formula, space group, case, theory, remark, result
delafossite LuAgO2, -, uniaxially strained by +1.5% along [11-20], optB88-vdW, -, E_strained − E_unstrained 1.433 meV/atom; axial stress under uniaxial loading (tensile positive) 2.094 GPa
Ag2InSn, #65, +2% isotropic strain within the (010) plane, PET-MAD-S 1.6 (machine-learned potential), -, E_strained − E_unstrained 4.122 meV/atom; direction-averaged in-plane stress σ_ip (positive for tension) 1.476 GPa
wurtzite GaSb, #186, [1-100]–[11-20] shear strain: +3.38%, DFT-LDA, -, E_strained − E_unstrained 3.321 meV/atom; shear stress τ 1.130 GPa
W3S4Se2, -, "atomically thin sheet, uniaxial Δa/a_0 = -1.5%, with a the shortest lattice vector", GFN1-xTB (tight binding), -, "E_strained − E_unstrained 2.470 meV/atom; σ_2D (uniaxial, tensile positive) -1.788 N/m"
BAs, #194, +1.5% isotropic strain within the (0001) plane, GFN1-xTB (tight binding), -, E_strained − E_unstrained 12.62 meV/atom; direction-averaged in-plane stress σ_ip (positive for tension) 7.526 GPa
CrTiNbN3, #164, uniaxially strained by +3.6% along [0001], DFT (PBEsol), doubtful, E_strained − E_unstrained 9.683 meV/atom
B2 RuSi, -, +3% isotropic strain within the (110) plane, r2SCAN meta-GGA, -, E_strained − E_unstrained 27.76 meV/atom; direction-averaged in-plane stress σ_ip (positive for tension) 11.48 GPa
14H-SiC, -, "biaxially strained by +1.5% in the (10-10) plane, cell otherwise fixed", DFT (PBE), doubtful, E_strained − E_unstrained 7.890 meV/atom
CdZnSeTe, #25, -2.4% isotropic strain within the (100) plane, r2SCAN meta-GGA, -, E_strained − E_unstrained 9.807 meV/atom; direction-averaged in-plane stress σ_ip (positive for tension) -2.212 GPa
MgCdF4, Cmmm, "+1% biaxial strain in the (001) plane, other dimensions held", DFT (PBE), -, E_strained − E_unstrained 1.722 meV/atom; direction-averaged in-plane stress σ_ip (positive for tension) 1.919 GPa
beta-BiI, C2/m, +3% uniaxial strain along [100], DFT-LDA, -, E_strained − E_unstrained 1.529 meV/atom; axial stress under uniaxial loading (tensile positive) 0.416 GPa
In2GaP3, P3m1, "+1.5% uniaxial strain along [0001], other dimensions held", GFN1-xTB (tight binding), -, E_strained − E_unstrained 2.207 meV/atom; axial stress under uniaxial loading (tensile positive) 1.885 GPa
PbZrS3, #62, -1.2% isotropic strain within the (010) plane, PET-OMAD-S (machine-learned potential), -, E_strained − E_unstrained 1.385 meV/atom; direction-averaged in-plane stress σ_ip (positive for tension) -0.815 GPa
Sc2GaAl3N6, #8, uniaxially strained by +1% along [001], DFT (PBEsol), -, E_strained − E_unstrained 0.722 meV/atom; axial stress under uniaxial loading (tensile positive) 2.052 GPa
kesterite-type Cu2MgSnS4, -, +2% isotropic strain within the (001) plane, PET-MAD-S 1.6 (machine-learned potential), -, E_strained − E_unstrained 3.065 meV/atom; direction-averaged in-plane stress σ_ip (positive for tension) 1.170 GPa
NaVO2, #12, +2.4% isotropic strain within the (100) plane, PET-OMat-S (machine-learned potential), -, E_strained − E_unstrained 6.611 meV/atom; direction-averaged in-plane stress σ_ip (positive for tension) 4.021 GPa
Cs2RbBiF6, #225, -0.8% isotropic strain within the (001) plane, DFT (PBE), -, E_strained − E_unstrained 0.965 meV/atom; direction-averaged in-plane stress σ_ip (positive for tension) -0.519 GPa
PbTiO3, R3m, "+2% uniaxial strain along [0001], other dimensions held", DFT (PBEsol), -, E_strained − E_unstrained 2.521 meV/atom; axial stress under uniaxial loading (tensile positive) 3.642 GPa
wurtzite BeO, P63mc, "+1.6% uniaxial strain along [0001], other dimensions held", PBEsol+D3(BJ), -, E_strained − E_unstrained 2.813 meV/atom; axial stress under uniaxial loading (tensile positive) 7.848 GPa
Si2GeSn, #8, [010]–[100] shear strain: +1.8%, PET-OMat-S (machine-learned potential), -, E_strained − E_unstrained 0.828 meV/atom; shear stress τ 0.598 GPa
C, -, "sheet, +1.2% biaxial strain in its plane", GFN1-xTB (tight binding), -, "E_strained − E_unstrained 10.93 meV/atom; average in-plane stress σ_2D (+ tensile, − compressive) 5.421 N/m"
Rb2MgZnF6, P4/mmm, -0.75% biaxial strain in the (001) plane, PET-OMAD-S (machine-learned potential), -, E_strained − E_unstrained 0.661 meV/atom; direction-averaged in-plane stress σ_ip (positive for tension) -1.052 GPa
NaBaCeAsO6, #216, -3% isotropic strain within the (001) plane, PET-OMat-S (machine-learned potential), -, E_strained − E_unstrained 24.42 meV/atom; direction-averaged in-plane stress σ_ip (positive for tension) -9.955 GPa
WMoO6, #103, -1.6% isotropic strain within the (001) plane, DFT-LDA, -, E_strained − E_unstrained 5.356 meV/atom; direction-averaged in-plane stress σ_ip (positive for tension) -4.586 GPa
MoSeTe, -, "atomically thin sheet, in-plane strain: +1.2%, biaxial", r2SCAN meta-GGA, -, "E_strained − E_unstrained 3.801 meV/atom; average in-plane stress σ_2D (+ tensile, − compressive) 1.457 N/m"
Ba2Zr6BCl17, #87, -2.4% isotropic strain within the (110) plane, PET-MAD-S 1.6 (machine-learned potential), -, E_strained − E_unstrained 6.020 meV/atom; direction-averaged in-plane stress σ_ip (positive for tension) -1.566 GPa
Ni6GeSi, P4/mmm, +1% uniaxial strain along [001], PET-OMat-S (machine-learned potential), -, E_strained − E_unstrained 0.672 meV/atom; axial stress under uniaxial loading (tensile positive) 1.929 GPa
chalcopyrite LiInTe2, #122, +1.5% isotropic strain within the (001) plane, SevenNet-l3i5 (machine-learned potential), -, E_strained − E_unstrained 1.313 meV/atom; direction-averaged in-plane stress σ_ip (positive for tension) 0.405 GPa
Li3CuO3, #136, +1.5% isotropic strain within the (001) plane, DFT (PBE), -, E_strained − E_unstrained 1.564 meV/atom; direction-averaged in-plane stress σ_ip (positive for tension) 1.987 GPa
Ti8Si7Ge, #10, uniaxially strained by -2.4% along [100], PET-OMAD-S (machine-learned potential), doubtful, E_strained − E_unstrained 0.967 meV/atom; axial stress under uniaxial loading (tensile positive) -0.774 GPa
HfZrNbN3, #107, -0.8% isotropic strain within the (001) plane, SevenNet-l3i5 (machine-learned potential), -, E_strained − E_unstrained 2.532 meV/atom; direction-averaged in-plane stress σ_ip (positive for tension) -4.421 GPa
NbZr2O6, P-3m1, +1.2% biaxial strain in the (0001) plane, DFT (PBEsol), -, E_strained − E_unstrained 2.519 meV/atom; direction-averaged in-plane stress σ_ip (positive for tension) 3.145 GPa